Crystal & Case & Theory & Remark & Result \\
\hline
interstitial oxygen in amorphous indium gallium zinc oxide (In:Ga:Zn = 2:1:2) & site whose relaxed q = 0 state is a peroxy group, bonds in Å: first O to Zn 2.00 and In 2.14, second O to Zn 1.93 and In 2.27 & HSE06 & a learned potential made the glass; not checked against measurements, and a related check on crystals missed; the RPA puts such levels lower in energy; one site in one model & (0/2−) CTL below the CBM 0.35 eV \\
missing oxygen atom in amorphous In-Ga-Zn oxide with In, Ga and Zn in the atomic ratio 1:4:1 & structure 1, 174 atoms per cell & r²SCAN & a learned potential made the glass; not checked against measurements; the RPA puts such levels lower in energy; corrected for the glass's own relaxation & thermodynamic (+2/0) level measured downwards from the conduction band minimum, with the site optimized separately for each charge state -0.57 eV \\
Cl-doped amorphous In-Zn-O (one Cl_O, In:Zn = 1:3) & oxygen position formerly bound to three indium atoms at 2.08, 2.11 and 2.35 Å and one zinc atom at 2.15 Å & HSE06 (relaxed in HSE06) & a learned potential made the glass; not checked against measurements; one site in one model; in a larger cell the conduction band may take its electrons & (+/−) CTL below the CBM -1.48 eV \\
F_O in amorphous In-Ga-Zn-O (In:Ga:Zn = 2:2:1) & O site originally coordinated by Ga (1.83 Å), Zn (1.99 Å) and In (2.18 Å) & HISS & a learned potential made the glass; not checked against measurements; one site in one model & (+/−) CTL below the CBM -0.72 eV \\
interstitial O in amorphous In-Ga oxide (In:Ga = 1:1) & at a site where it rests at charge 0 as a peroxide ion, with O bonded to Ga at 1.91 Å, In at 2.34 Å, and O bonded to In at 2.13 Å, In at 2.28 Å & HSE06 & a learned potential made the glass; not checked against measurements, and a related check on crystals missed; the RPA puts such levels lower in energy; one site in one model; includes a lasting rearrangement of the glass & (0/2−) CTL below the CBM 1.20 eV \\
an O vacancy in amorphous InGaZnO4 of low density (5.53 g/cm³) & 168-atom sample no. 1 & HSE06 (relaxed in HSE06) & a learned potential made the glass; not checked against measurements; the RPA puts such levels lower in energy & thermodynamic (+2/0) level measured downwards from the conduction band minimum, with the site optimized separately for each charge state -0.01 eV \\
Sn on B's site beside Cl on N's site in free-standing monolayer h-BN & - & r2SCAN+rVV10 + spin-orbit coupling & the conduction band edge is a weakly bound state; such values missed their lab check & donor ionization energy (+/0) 4.51 eV; (0/−) CTL below the CBM 2.15 eV \\
N_O in amorphous In-Ga-Zn-O (In:Ga:Zn = 1:3:2) & at an O site with original bond lengths of 1.86, 1.87 and 2.19 Å (Ga–O) and 2.30 Å (In–O) & HISS & a learned potential made the glass; not checked against measurements, and a related check on crystals missed; a single hole may be bound too weakly; one site in one model; includes a lasting rearrangement of the glass & donor ionization energy (+/0) 1.34 eV; (+/0) CTL above the VBM 2.34 eV \\
H interstitial in amorphous In-Zn-O (In:Zn = 2:1) & averaged across samples & HISS & a learned potential made the glass; not checked against measurements; some of its traps are shallow in r2SCAN, and may ionise in a larger cell & thermodynamic (+1/-1) level measured downwards from the conduction band minimum, with the site optimized separately for each charge state -0.56 eV \\
interstitial oxygen in amorphous indium gallium zinc oxide (In:Ga:Zn = 5:1:6) & at a site where it rests at charge 0 as a peroxide ion, with O bonded to Ga at 1.88 Å, In at 2.37 Å, and O bonded to Zn at 2.01 Å, Zn at 2.12 Å, In at 2.36 Å & HSE06 (relaxed in HSE06) & a learned potential made the glass; not checked against measurements, and a related check on crystals missed; the RPA puts such levels lower in energy; one site in one model; includes a lasting rearrangement of the glass & (0/2−) CTL below the CBM 0.95 eV \\
H interstitial in amorphous In-Ga-O (In:Ga = 2:1) & structure 3, 180 atoms per cell & HSE06 & a learned potential made the glass; not checked against measurements; the RPA puts such levels lower in energy & energy below the CB edge at which the formation energies of the most stable +1 site and the most stable -1 site cross (hydride only for charge -1) -1.23 eV; thermodynamic (+1/-1) level measured downwards from the conduction band minimum, with the site optimized separately for each charge state -0.84 eV \\
interstitial O in amorphous In-Ga-Zn oxide (In:Ga:Zn = 1:1:2) & at a site where it rests at charge 0 as a peroxide ion, with O bonded to Zn at 1.98 Å, In at 2.30 Å, In at 2.33 Å, and O bonded to Zn at 2.05 Å, Zn at 2.30 Å & HISS & a learned potential made the glass; not checked against measurements, and a related check on crystals missed; a single hole may be bound too weakly; one site in one model & (0/−) CTL below the CBM 1.24 eV; (−/2−) CTL below the CBM 2.27 eV; acceptor ionization energy (0/−) 2.10 eV; (−/2−) CTL above the VBM 1.07 eV \\
H interstitial in amorphous In-Zn-O (In:Zn = 5:1) & structure 5, 174 atoms per cell & r²SCAN & a learned potential made the glass; not checked against measurements; the RPA puts such levels lower in energy & energy below the CB edge at which the formation energies of the most stable +1 site and the most stable -1 site cross (hydride only for charge -1) -1.39 eV \\
interstitial oxygen in amorphous indium gallium zinc oxide (In:Ga:Zn = 3:2:1) & at the position where it settles into a peroxide moiety at charge 0, one O bridging In atoms at 2.12 and 2.18 Å, the other bridging In atoms at 2.19 and 2.25 Å & HSE06 (relaxed in HSE06) & a learned potential made the glass; not checked against measurements, and a related check on crystals missed; one site in one model; includes a lasting rearrangement of the glass & (0/−) CTL below the CBM 0.27 eV; (−/2−) CTL below the CBM 1.00 eV; acceptor ionization energy (0/−) 2.16 eV; (−/2−) CTL above the VBM 1.43 eV \\
self-trapped holes (a peroxide at charge +2) in amorphous In-Ga-Zn oxide (In:Ga:Zn = 1:2:1) & mean over sites at the top of the valence band & HSE06 (relaxed in HSE06) & a learned potential made the glass; not checked against measurements, and a related check on crystals missed & (2+/0) CTL below the CBM 1.83 eV; (2+/+) CTL below the CBM 1.45 eV; donor ionization energy (+/0) 2.22 eV; (2+/0) CTL above the VBM 0.94 eV; (2+/+) CTL above the VBM 1.33 eV; (+/0) CTL above the VBM 0.55 eV \\
N-doped amorphous In-Zn-O (one N_O, In:Zn = 1:2) & O site, d(Zn–O) = 1.86, 1.90, 1.90 Å in the defect-free cell & HSE06 (relaxed in HSE06) & a learned potential made the glass; not checked against measurements, and a related check on crystals missed; one site in one model & donor ionization energy (+/0) 0.50 eV; (0/−) CTL below the CBM 0.36 eV; (+/−) CTL above the VBM 1.83 eV; (+/0) CTL above the VBM 1.76 eV; acceptor ionization energy (0/−) 1.90 eV \\